BaRu(CN)2 (P21/m, no. 11) by r²SCAN => density 3.85 g/cm³, energy above competing phases 439 meV/atom, cohesive energy 5.71 eV/atom, states at Fermi level 0.18 per eV per atom
TlLaBr6 (R3, no. 146) by r²SCAN+rVV10 => density 4.89 g/cm³, energy above competing phases 78 meV/atom, cohesive energy 3.29 eV/atom
Fe2CoSi (P-43m) by r²SCAN => density 7.58 g/cm³, energy above competing phases -2 meV/atom, cohesive energy 5.01 eV/atom, states at Fermi level 0.40 per eV per atom
Np2Pt3Si4 (Cmcm, no. 63) by GGA-PBEsol => density 12.54 g/cm³, states at Fermi level 1.78 per eV per atom
LiMn2P2 (I4/mmm, no. 139) by r²SCAN => density 3.82 g/cm³, energy above competing phases 89 meV/atom, cohesive energy 3.55 eV/atom, states at Fermi level 0.14 per eV per atom
Cs4VP2F2 (I4/mmm) by r²SCAN => density 3.48 g/cm³, energy above competing phases 41 meV/atom, cohesive energy 3.38 eV/atom, states at Fermi level 0.02 per eV per atom
LuBiF6 (P-6) by r²SCAN => density 7.46 g/cm³, cohesive energy 4.96 eV/atom
GaVF4 (C2/m) by r²SCAN => density 4.16 g/cm³, energy above competing phases 140 meV/atom, cohesive energy 4.53 eV/atom
Ba5As2Te2 (C2/m, no. 12) by r²SCAN => density 4.27 g/cm³, energy above competing phases 56 meV/atom, cohesive energy 3.91 eV/atom
(NH4)2HPO4 (P21/c, no. 14) by r²SCAN+rVV10 => density 1.70 g/cm³, energy above competing phases -4 meV/atom, cohesive energy 3.94 eV/atom; vs expt.: density = 1.619 g/cm³ (listed as specific gravity)
BeSiN2 (P-3m1) by r²SCAN+rVV10 => density 3.10 g/cm³, cohesive energy 5.83 eV/atom; vs expt.: BeSiN2 (wurtzite, P63mc): density = 3.12 g/cm³ (pycnometric)
Rb2PbThF8 (Pm, no. 6) by r²SCAN => density 6.08 g/cm³, energy above competing phases 39 meV/atom, cohesive energy 4.95 eV/atom
UZr2O6 (Pmmn, no. 59) by r²SCAN+rVV10 => density 7.97 g/cm³, energy above competing phases 73 meV/atom, cohesive energy 7.59 eV/atom
Gd2FeC2Br (Amm2, no. 38) by r²SCAN+rVV10 => density 7.46 g/cm³, energy above competing phases 65 meV/atom, cohesive energy 5.80 eV/atom, states at Fermi level 0.05 per eV per atom
TlAgSe (Pnma, no. 62) by GGA-PBE => density 8.53 g/cm³, energy above competing phases -3 meV/atom, cohesive energy 2.63 eV/atom; vs expt.: density = 8.93 g/cm³ (TiNiSi type, X-ray diffraction)
CsPdF4 (P4/mbm, no. 127) by r²SCAN => density 5.04 g/cm³, energy above competing phases 30 meV/atom, cohesive energy 3.47 eV/atom
Nb2Co4InGa (R-3m, no. 166) by r²SCAN => density 9.16 g/cm³, energy above competing phases 10 meV/atom, cohesive energy 4.86 eV/atom, states at Fermi level 0.20 per eV per atom
RbYTe2 (P63/mmc, no. 194) by r²SCAN => density 4.74 g/cm³, energy above competing phases -127 meV/atom, cohesive energy 4.01 eV/atom
Co2O(PO4) (P4122, no. 91) by r²SCAN => density 4.42 g/cm³, energy above competing phases 16 meV/atom, cohesive energy 5.15 eV/atom
anti-Ruddlesden–Popper Ba4As2O (I4/mmm, no. 139) by r²SCAN+rVV10 => density 5.23 g/cm³, energy above competing phases -26 meV/atom, cohesive energy 4.36 eV/atom
KNa2Ag3As2 (R-3m) by r²SCAN => density 4.79 g/cm³, energy above competing phases -14 meV/atom, cohesive energy 2.58 eV/atom
PbIF (P4/nmm, no. 129) by r²SCAN => density 7.05 g/cm³, energy above competing phases -1 meV/atom, cohesive energy 3.32 eV/atom
AlSbO3 (R-3, no. 148) by r²SCAN+D4 => density 4.68 g/cm³, energy above competing phases -7 meV/atom
LiOs2B (P63/mmc, no. 194) by r²SCAN => density 13.42 g/cm³, cohesive energy 5.80 eV/atom, states at Fermi level 0.73 per eV per atom
MgBeC (P63/mmc, no. 194) by r²SCAN+rVV10 => density 2.65 g/cm³, energy above competing phases 170 meV/atom, cohesive energy 4.45 eV/atom
Sr3Ga2O5(OH)2 (C2/m, no. 12), spin polarization neglected by r²SCAN+rVV10 => density 5.26 g/cm³, cohesive energy 4.99 eV/atom
BaSiO3 (Pnma, no. 62) by r²SCAN => density 4.41 g/cm³, cohesive energy 6.27 eV/atom; vs expt.: BaSiO3 (orthorhombic, P212121): density = 4.399 g/cm³ (298 K)
ReSi2N4 (R3m) by r²SCAN => density 6.67 g/cm³, energy above competing phases 148 meV/atom
Cs2Hg3Se4 (Ibam, no. 72) by r²SCAN+rVV10 => density 6.81 g/cm³, energy above competing phases -36 meV/atom, cohesive energy 2.38 eV/atom; vs expt.: density = 6.83 g/cm³ (orthorhombic, X-ray density)
TiRuF6 (R-3, no. 148) by r²SCAN => density 4.17 g/cm³, energy above competing phases 66 meV/atom, cohesive energy 4.85 eV/atom
Sr4AuN2I (R-3m, no. 166) by r²SCAN => density 5.68 g/cm³, energy above competing phases 7 meV/atom, cohesive energy 3.70 eV/atom
Sr2AlRuO6 (Fm-3m) by r²SCAN => density 5.81 g/cm³, energy above competing phases -40 meV/atom